DFT results

At the r²SCAN level, vanadium at the Si position in monoclinic Cu2SiS3 (space group No. 9) (V doping level: 25%) shows a net spin magnetic moment per cell of 1 Bohr magnetons and a largest on-site spin moment of 1.312 Bohr magnetons.

At the r2SCAN-L level, TaNb3W5 (space group No. 44) shows a mean density of states in a window of roughly ±0.4 eV centred on E_F of 0.667 states/eV per atom.

According to PBEsol, Zr2MoB6(10-10) (space group No. 191) (film thickness 9.3 Å) has a γ_surf of 2.85 J m-2.

At the BLYP level, Rb_Cs (site 1 of 2) in Cs3RhF6 (space group No. 148) (1 of 9 replaced) shows a substitutional energy of -0.05 eV.

At the PBEsol level, Fr3Ag3Sb2 (space group R-3m) (remark: doubtful) shows an electron band mass of 0.27 m_e.

At the BEEF-vdW level, the (100) surface of YRu2Ge2 (space group I4/mmm) (8.4 Å film) shows a workfunction of 4.51 eV.

At the r²SCAN level, Mn_Ta in Hf2TaAu (space group No. 123) (1 of 8 replaced) (remark: doubtful: a missing or small moment may come from starting with too little spin, or none) shows a substitutional energy of 0.32 eV.

According to HSE12s, a sheet of ordered W0.6Mo0.4S2 has a calculated maximum gap around the Fermi energy of 2.154 eV and a calculated occupied-unoccupied gap of 2.154 eV.

At the SevenNet-0 (machine-learned potential) level, C_B in β-tungsten monoboride (space group No. 63) (1 of 14 replaced) shows a substitutional energy of 1.77 eV.

According to HSE06, a (100) film of TaGeSb (~7 Å thick, indexed on the ordered crystal's axes, outermost Ta replaced by V) has a net magnetic moment μ of 0.34 μ_B/atom.

At the HSE06 level, the (100) surface of MgZr3N4 (space group I4/mmm) (11.3 Å film) shows a calculated E_g of 0.00 eV.

According to PBEsol, ordered Ba0.8Ca0.2F2(100) (space group No. 87) (film thickness 9.5 Å) has an ionization energy of 5.17 eV.

At the r2SCAN+rVV10 level, Cl_S in ordered Cs2S0.5Se0.5 (space group No. 166) (1 of 4 replaced) (remark: doubtful) shows a substitutional energy of -0.09 eV.

At the MGGAC level, Ti4IrCu(110) (space group No. 123) (film thickness 4.2 Å) shows a workfunction of 4.25 eV.

According to PBEsol, neutral V_Ag in Ag2PdO2 (space group No. 12) (35-atom simulation cell, with respect to the elemental phases) has a formation energy E_f of 0.70 eV.

According to GAM, a neutral K vacancy in KTaO3 (space group C2/m) (30-atom cell, from the pure elements) (remark: doubtful: it includes the strain energy of another functional's geometry) has a formation energy E_f of 3.68 eV.